Simulation summary

HSE predicts that Ba1 F5 Y1 (#15) has a computed direct gap Eg^dir of 9.59 eV. r²SCAN gives Ba1 Ge1 O6 Te1 (#149) a computed direct gap Eg^dir of 4.09 eV. HSE gives Cs4CaF6 (R-3c) a computed direct gap Eg^dir of 7.63 eV. r²SCAN+rVV10 predicts that cubic CdSe (#216) has a computed direct gap Eg^dir of 1.02 eV. Experiment gives it a band gap of 1.7 eV (zincblende, 300 K). HSE predicts that Bi14Mo5O36 (C2) has a computed direct gap Eg^dir of 3.66 eV and a computed Eg^SOC of 3.48 eV. vdW-DF3-opt2 gives As1 Br1 Cd1 Hg1 (#51) a computed direct gap Eg^dir of 0.99 eV and a computed Eg^SOC of 0.96 eV. HSE gives O12 Tm4 Zr3 (#2) (remark: 4f levels left out) a computed direct gap Eg^dir of 6.05 eV. HSE gives Bi1 K1 O8 W2 (#15) a computed direct gap Eg^dir of 4.09 eV, a computed Eg^SOC of 3.62 eV, a calculated density of 7.42 g/cm^3 and a ΔE vs. competing phases of -8 meV/atom. In the lab, it shows a density of 7.57 g/cm³ (single crystal).